{"formula": "orthorhombic BaCr2O4", "sg": "Pmmn", "xc": "hybrid DFT (HSE06)", "theoretical direct band gap [eV]": 4.10}